First-principles data

At the r2SCAN with spin–orbit coupling level, free carriers (electrons) in Ba2NF [R-3m, rhombohedral] (remark: The undoped crystal's own electrons and holes change the coefficient by 10 μV/K or more up to 10¹⁸ per cm³ at 900 K, and the second set's often at heavier doping and lower temperature too. Those values hang on the gap, and on giving electrons and holes the same relaxation time. r2SCAN usually makes a gap too narrow. HSE06 gives these bands a gap of 1.89 eV) shows a Seebeck coefficient at 600 K and a carrier concentration of 1e+18 cm⁻³ of -617 μV/K, a Seebeck coefficient at 600 K and a carrier concentration of 1e+19 cm⁻³ of -419 μV/K, a Seebeck coefficient at 600 K and a carrier concentration of 1e+20 cm⁻³ of -227 μV/K and a Seebeck coefficient at 600 K and a carrier concentration of 1e+21 cm⁻³ of -77 μV/K.

At the r2SCAN with spin–orbit coupling level, free carriers (electrons) in tetragonal Cu2S (remark: The undoped crystal's own electrons and holes change the coefficient by 10 μV/K or more up to 10¹⁸ per cm³ at 900 K, and the second set's often at heavier doping and lower temperature too. Those values hang on the gap, and on giving electrons and holes the same relaxation time. r2SCAN usually makes a gap too narrow. HSE06 gives these bands a gap of 1.73 eV) shows a Seebeck coefficient at 600 K and a carrier concentration of 1e+18 cm⁻³ of -430 μV/K, a Seebeck coefficient at 600 K and a carrier concentration of 1e+19 cm⁻³ of -240 μV/K and a Seebeck coefficient at 600 K and a carrier concentration of 1e+20 cm⁻³ of -108 μV/K.

At the HSE06 with spin–orbit coupling level, electrons in SrIr2P2 [P3221] shows a Seebeck coefficient at 600 K and a carrier concentration of 1e+18 cm⁻³ of -193 μV/K, a Seebeck coefficient at 600 K and a carrier concentration of 1e+19 cm⁻³ of -444 μV/K, a Seebeck coefficient at 600 K and a carrier concentration of 1e+20 cm⁻³ of -291 μV/K and a Seebeck coefficient at 600 K and a carrier concentration of 1e+21 cm⁻³ of -121 μV/K.

At the r2SCAN with spin–orbit coupling level, electrons in Mg4Te3S [Pmn21] shows a Seebeck coefficient at 600 K and a carrier concentration of 1e+18 cm⁻³ of -395 μV/K, a Seebeck coefficient at 600 K and a carrier concentration of 1e+19 cm⁻³ of -207 μV/K and a Seebeck coefficient at 600 K and a carrier concentration of 1e+20 cm⁻³ of -82 μV/K.

According to r2SCAN with spin–orbit coupling, mobile holes (h⁺) in ordered Bi2Te1.5Se1.5 [Cm, monoclinic] (remark: The undoped crystal's own electrons and holes change the coefficient by 10 μV/K or more up to 10¹⁸ per cm³ at 300 K, up to 10¹⁹ at 600 K and up to 10²⁰ at 900 K, and the second set's often at heavier doping and lower temperature too. Those values, of which some even have their sign reversed, hang on the gap, and on giving electrons and holes the same relaxation time. r2SCAN usually makes a gap too narrow. HSE06 gives these bands a gap of 0.21 eV) has a Seebeck coefficient at 600 K and a carrier concentration of 1e+18 cm⁻³ of 9 μV/K, a Seebeck coefficient at 600 K and a carrier concentration of 1e+19 cm⁻³ of 178 μV/K, a Seebeck coefficient at 600 K and a carrier concentration of 1e+20 cm⁻³ of 212 μV/K and a Seebeck coefficient at 600 K and a carrier concentration of 1e+21 cm⁻³ of 60 μV/K.

According to r2SCAN with spin–orbit coupling, free carriers (electrons) in PdO2 [Pnnm, orthorhombic] (remark: The undoped crystal's own electrons and holes change the coefficient by 10 μV/K or more up to 10²⁰ per cm³ at 600 K and up to 10²⁰ at 900 K, and the second set's often at heavier doping and lower temperature too. Those values hang on the gap, and on giving electrons and holes the same relaxation time. r2SCAN usually makes a gap too narrow. HSE06 gives these bands a gap of 1.41 eV) has a Seebeck coefficient at 600 K and a carrier concentration of 1e+18 cm⁻³ of -65 μV/K, a Seebeck coefficient at 600 K and a carrier concentration of 1e+19 cm⁻³ of -249 μV/K, a Seebeck coefficient at 600 K and a carrier concentration of 1e+20 cm⁻³ of -390 μV/K and a Seebeck coefficient at 600 K and a carrier concentration of 1e+21 cm⁻³ of -212 μV/K.

According to r2SCAN with spin–orbit coupling, free carriers (electrons) in Ag2CdGeTe3Se [Cm, monoclinic] (remark: The undoped crystal's own electrons and holes change the coefficient by 10 μV/K or more up to 10¹⁹ per cm³ at 600 K and up to 10¹⁹ at 900 K, and the second set's often at heavier doping and lower temperature too. Those values hang on the gap, and on giving electrons and holes the same relaxation time. r2SCAN usually makes a gap too narrow. HSE06 gives these bands a gap of 0.50 eV) has a Seebeck coefficient at 600 K and a carrier concentration of 1e+18 cm⁻³ of -145 μV/K, a Seebeck coefficient at 600 K and a carrier concentration of 1e+19 cm⁻³ of -190 μV/K and a Seebeck coefficient at 600 K and a carrier concentration of 1e+20 cm⁻³ of -111 μV/K.

At the HSE06 with spin–orbit coupling level, mobile holes (h⁺) in ordered MgSe0.75S0.25 [Pm-3m, cubic] shows a Seebeck coefficient at 600 K and a carrier concentration of 1e+18 cm⁻³ of 672 μV/K, a Seebeck coefficient at 600 K and a carrier concentration of 1e+19 cm⁻³ of 474 μV/K, a Seebeck coefficient at 600 K and a carrier concentration of 1e+20 cm⁻³ of 282 μV/K and a Seebeck coefficient at 600 K and a carrier concentration of 1e+21 cm⁻³ of 126 μV/K.

According to r2SCAN with spin–orbit coupling, free carriers (electrons) in Ba2GaHP4O14 [P-1, triclinic] has a Seebeck coefficient at 600 K and a carrier concentration of 1e+18 cm⁻³ of -498 μV/K, a Seebeck coefficient at 600 K and a carrier concentration of 1e+19 cm⁻³ of -302 μV/K and a Seebeck coefficient at 600 K and a carrier concentration of 1e+20 cm⁻³ of -127 μV/K.

At the HSE06 with spin–orbit coupling level, electrons in pseudowollastonite-type BaGeO3 [C2/c] shows a Seebeck coefficient at 600 K and a carrier concentration of 1e+18 cm⁻³ of -481 μV/K, a Seebeck coefficient at 600 K and a carrier concentration of 1e+19 cm⁻³ of -286 μV/K and a Seebeck coefficient at 600 K and a carrier concentration of 1e+20 cm⁻³ of -116 μV/K.

According to r2SCAN with spin–orbit coupling, electrons in Ca2Sn3O8 [C2/m] has a Seebeck coefficient at 600 K and a carrier concentration of 1e+18 cm⁻³ of -459 μV/K, a Seebeck coefficient at 600 K and a carrier concentration of 1e+19 cm⁻³ of -264 μV/K and a Seebeck coefficient at 600 K and a carrier concentration of 1e+20 cm⁻³ of -101 μV/K.

At the r2SCAN with spin–orbit coupling level, mobile holes (h⁺) in TaRuP [Pnma, orthorhombic] (remark: The undoped crystal's own electrons and holes change the coefficient by 10 μV/K or more up to 10²¹ per cm³ at 300 K, up to 10²¹ at 600 K and up to 10²¹ at 900 K, and the second set's often at heavier doping and lower temperature too. Those values, of which some even have their sign reversed, hang on the overlap, and on giving electrons and holes the same relaxation time. r2SCAN can close a real gap. HSE06 gives these bands no gap) shows a Seebeck coefficient at 600 K and a carrier concentration of 1e+18 cm⁻³ of -3 μV/K, a Seebeck coefficient at 600 K and a carrier concentration of 1e+19 cm⁻³ of -3 μV/K, a Seebeck coefficient at 600 K and a carrier concentration of 1e+20 cm⁻³ of -3 μV/K and a Seebeck coefficient at 600 K and a carrier concentration of 1e+21 cm⁻³ of -1 μV/K.

According to HSE06 with spin–orbit coupling, mobile holes (h⁺) in Pb3Zr2TiO9 [Cm, monoclinic] has a Seebeck coefficient at 600 K and a carrier concentration of 1e+18 cm⁻³ of 600 μV/K, a Seebeck coefficient at 600 K and a carrier concentration of 1e+19 cm⁻³ of 402 μV/K, a Seebeck coefficient at 600 K and a carrier concentration of 1e+20 cm⁻³ of 211 μV/K and a Seebeck coefficient at 600 K and a carrier concentration of 1e+21 cm⁻³ of 83 μV/K.

At the HSE06 with spin–orbit coupling level, free carriers (electrons) in PbZrO3 [P4mm, tetragonal] shows a Seebeck coefficient at 600 K and a carrier concentration of 1e+18 cm⁻³ of -455 μV/K, a Seebeck coefficient at 600 K and a carrier concentration of 1e+19 cm⁻³ of -261 μV/K and a Seebeck coefficient at 600 K and a carrier concentration of 1e+20 cm⁻³ of -97 μV/K.

At the HSE06 with spin–orbit coupling level, free carriers (electrons) in CaZrSi2O7 [C2, monoclinic] shows a Seebeck coefficient at 600 K and a carrier concentration of 1e+18 cm⁻³ of -756 μV/K, a Seebeck coefficient at 600 K and a carrier concentration of 1e+19 cm⁻³ of -558 μV/K, a Seebeck coefficient at 600 K and a carrier concentration of 1e+20 cm⁻³ of -360 μV/K and a Seebeck coefficient at 600 K and a carrier concentration of 1e+21 cm⁻³ of -172 μV/K.

According to HSE06 with spin–orbit coupling, mobile holes (h⁺) in RhTeCl [C2/m, monoclinic] has a Seebeck coefficient at 600 K and a carrier concentration of 1e+18 cm⁻³ of 724 μV/K, a Seebeck coefficient at 600 K and a carrier concentration of 1e+19 cm⁻³ of 526 μV/K, a Seebeck coefficient at 600 K and a carrier concentration of 1e+20 cm⁻³ of 331 μV/K and a Seebeck coefficient at 600 K and a carrier concentration of 1e+21 cm⁻³ of 159 μV/K.

At the r2SCAN with spin–orbit coupling level, mobile holes (h⁺) in PbZrO4 [I41/a, tetragonal] shows a Seebeck coefficient at 600 K and a carrier concentration of 1e+18 cm⁻³ of 812 μV/K, a Seebeck coefficient at 600 K and a carrier concentration of 1e+19 cm⁻³ of 614 μV/K, a Seebeck coefficient at 600 K and a carrier concentration of 1e+20 cm⁻³ of 418 μV/K and a Seebeck coefficient at 600 K and a carrier concentration of 1e+21 cm⁻³ of 239 μV/K.

At the HSE06 with spin–orbit coupling level, free carriers (electrons) in RuSbAs [Pmn21, orthorhombic] shows a Seebeck coefficient at 600 K and a carrier concentration of 1e+18 cm⁻³ of -580 μV/K, a Seebeck coefficient at 600 K and a carrier concentration of 1e+19 cm⁻³ of -396 μV/K, a Seebeck coefficient at 600 K and a carrier concentration of 1e+20 cm⁻³ of -211 μV/K and a Seebeck coefficient at 600 K and a carrier concentration of 1e+21 cm⁻³ of -74 μV/K.

At the HSE06 with spin–orbit coupling level, electrons in BaAg2Se2 [P-3m1] shows a Seebeck coefficient at 600 K and a carrier concentration of 1e+18 cm⁻³ of -354 μV/K, a Seebeck coefficient at 600 K and a carrier concentration of 1e+19 cm⁻³ of -171 μV/K and a Seebeck coefficient at 600 K and a carrier concentration of 1e+20 cm⁻³ of -54 μV/K.

At the r2SCAN with spin–orbit coupling level, holes in RbSmS2 [R-3m] shows a Seebeck coefficient at 600 K and a carrier concentration of 1e+18 cm⁻³ of 646 μV/K, a Seebeck coefficient at 600 K and a carrier concentration of 1e+19 cm⁻³ of 449 μV/K, a Seebeck coefficient at 600 K and a carrier concentration of 1e+20 cm⁻³ of 263 μV/K and a Seebeck coefficient at 600 K and a carrier concentration of 1e+21 cm⁻³ of 124 μV/K.

According to r2SCAN with spin–orbit coupling, free carriers (electrons) in Ca6AlN5 [P63/mcm, hexagonal] (remark: The undoped crystal's own electrons and holes change the coefficient by 10 μV/K or more up to 10¹⁸ per cm³ at 900 K, and the second set's often at heavier doping and lower temperature too. Those values hang on the gap, and on giving electrons and holes the same relaxation time. r2SCAN usually makes a gap too narrow. HSE06 gives these bands a gap of 1.50 eV) has a Seebeck coefficient at 600 K and a carrier concentration of 1e+18 cm⁻³ of -465 μV/K, a Seebeck coefficient at 600 K and a carrier concentration of 1e+19 cm⁻³ of -271 μV/K and a Seebeck coefficient at 600 K and a carrier concentration of 1e+20 cm⁻³ of -110 μV/K.

At the HSE06 with spin–orbit coupling level, mobile holes (h⁺) in Li4Sr3Si2N6 [C2/m, monoclinic] shows a Seebeck coefficient at 600 K and a carrier concentration of 1e+18 cm⁻³ of 654 μV/K, a Seebeck coefficient at 600 K and a carrier concentration of 1e+19 cm⁻³ of 456 μV/K, a Seebeck coefficient at 600 K and a carrier concentration of 1e+20 cm⁻³ of 260 μV/K and a Seebeck coefficient at 600 K and a carrier concentration of 1e+21 cm⁻³ of 88 μV/K.

At the r2SCAN with spin–orbit coupling level, holes in BaLaAuTe2Se [Cmcm] (remark: The undoped crystal's own electrons and holes change the coefficient by 10 μV/K or more up to 10¹⁸ per cm³ at 900 K, and the second set's often at heavier doping and lower temperature too. Those values hang on the gap, and on giving electrons and holes the same relaxation time. r2SCAN usually makes a gap too narrow. HSE06 gives these bands a gap of 1.31 eV) shows a Seebeck coefficient at 600 K and a carrier concentration of 1e+18 cm⁻³ of 528 μV/K, a Seebeck coefficient at 600 K and a carrier concentration of 1e+19 cm⁻³ of 334 μV/K, a Seebeck coefficient at 600 K and a carrier concentration of 1e+20 cm⁻³ of 170 μV/K and a Seebeck coefficient at 600 K and a carrier concentration of 1e+21 cm⁻³ of 68 μV/K.

At the r2SCAN with spin–orbit coupling level, mobile holes (h⁺) in ScAlCO [R-3m, rhombohedral] (remark: The undoped crystal's own electrons and holes change the coefficient by 10 μV/K or more up to 10¹⁸ per cm³ at 600 K and up to 10¹⁹ at 900 K, and the second set's often at heavier doping and lower temperature too. Those values hang on the gap, and on giving electrons and holes the same relaxation time. r2SCAN usually makes a gap too narrow. HSE06 gives these bands a gap of 1.18 eV) shows a Seebeck coefficient at 600 K and a carrier concentration of 1e+18 cm⁻³ of 460 μV/K, a Seebeck coefficient at 600 K and a carrier concentration of 1e+19 cm⁻³ of 410 μV/K, a Seebeck coefficient at 600 K and a carrier concentration of 1e+20 cm⁻³ of 214 μV/K and a Seebeck coefficient at 600 K and a carrier concentration of 1e+21 cm⁻³ of 46 μV/K.

At the r2SCAN with spin–orbit coupling level, mobile holes (h⁺) in orthorhombic MgGeN2 shows a Seebeck coefficient at 600 K and a carrier concentration of 1e+18 cm⁻³ of 692 μV/K, a Seebeck coefficient at 600 K and a carrier concentration of 1e+19 cm⁻³ of 495 μV/K, a Seebeck coefficient at 600 K and a carrier concentration of 1e+20 cm⁻³ of 304 μV/K and a Seebeck coefficient at 600 K and a carrier concentration of 1e+21 cm⁻³ of 153 μV/K.

At the HSE06 with spin–orbit coupling level, free carriers (electrons) in BaB2O4 [R-3c, rhombohedral] shows a Seebeck coefficient at 600 K and a carrier concentration of 1e+18 cm⁻³ of -520 μV/K, a Seebeck coefficient at 600 K and a carrier concentration of 1e+19 cm⁻³ of -324 μV/K and a Seebeck coefficient at 600 K and a carrier concentration of 1e+20 cm⁻³ of -144 μV/K.

According to r2SCAN with spin–orbit coupling, holes in TlBiTe2 [R-3m] (remark: The undoped crystal's own electrons and holes change the coefficient by 10 μV/K or more up to 10¹⁹ per cm³ at 300 K, up to 10¹⁹ at 600 K and up to 10²⁰ at 900 K, and the second set's often at heavier doping and lower temperature too. Those values, of which some even have their sign reversed, hang on the gap, and on giving electrons and holes the same relaxation time. r2SCAN usually makes a gap too narrow. HSE06 gives these bands a gap of 0.05 eV) has a Seebeck coefficient at 600 K and a carrier concentration of 1e+18 cm⁻³ of 10 μV/K, a Seebeck coefficient at 600 K and a carrier concentration of 1e+19 cm⁻³ of 91 μV/K, a Seebeck coefficient at 600 K and a carrier concentration of 1e+20 cm⁻³ of 150 μV/K and a Seebeck coefficient at 600 K and a carrier concentration of 1e+21 cm⁻³ of 80 μV/K.

According to r2SCAN with spin–orbit coupling, free carriers (electrons) in Sr3Al2As4 [C2/c, monoclinic] has a Seebeck coefficient at 600 K and a carrier concentration of 1e+18 cm⁻³ of -626 μV/K, a Seebeck coefficient at 600 K and a carrier concentration of 1e+19 cm⁻³ of -430 μV/K, a Seebeck coefficient at 600 K and a carrier concentration of 1e+20 cm⁻³ of -246 μV/K and a Seebeck coefficient at 600 K and a carrier concentration of 1e+21 cm⁻³ of -107 μV/K.

According to r2SCAN with spin–orbit coupling, free carriers (electrons) in Li2BaMg(PO4)2 [P-3, trigonal] has a Seebeck coefficient at 600 K and a carrier concentration of 1e+18 cm⁻³ of -546 μV/K, a Seebeck coefficient at 600 K and a carrier concentration of 1e+19 cm⁻³ of -354 μV/K, a Seebeck coefficient at 600 K and a carrier concentration of 1e+20 cm⁻³ of -201 μV/K and a Seebeck coefficient at 600 K and a carrier concentration of 1e+21 cm⁻³ of -113 μV/K.

According to r2SCAN with spin–orbit coupling, electrons in CuBe2GaSe4 [I-42m] has a Seebeck coefficient at 600 K and a carrier concentration of 1e+18 cm⁻³ of -566 μV/K, a Seebeck coefficient at 600 K and a carrier concentration of 1e+19 cm⁻³ of -372 μV/K, a Seebeck coefficient at 600 K and a carrier concentration of 1e+20 cm⁻³ of -199 μV/K and a Seebeck coefficient at 600 K and a carrier concentration of 1e+21 cm⁻³ of -82 μV/K.

According to HSE06 with spin–orbit coupling, mobile holes (h⁺) in ordered ZnSe0.5S0.5 [R3m, rhombohedral] has a Seebeck coefficient at 600 K and a carrier concentration of 1e+18 cm⁻³ of 559 μV/K, a Seebeck coefficient at 600 K and a carrier concentration of 1e+19 cm⁻³ of 364 μV/K, a Seebeck coefficient at 600 K and a carrier concentration of 1e+20 cm⁻³ of 195 μV/K and a Seebeck coefficient at 600 K and a carrier concentration of 1e+21 cm⁻³ of 83 μV/K.

At the HSE06 with spin–orbit coupling level, free carriers (electrons) in ZrZn [Pm-3m, cubic] shows a Seebeck coefficient at 600 K and a carrier concentration of 1e+18 cm⁻³ of 34 μV/K, a Seebeck coefficient at 600 K and a carrier concentration of 1e+19 cm⁻³ of 33 μV/K, a Seebeck coefficient at 600 K and a carrier concentration of 1e+20 cm⁻³ of 25 μV/K and a Seebeck coefficient at 600 K and a carrier concentration of 1e+21 cm⁻³ of -57 μV/K.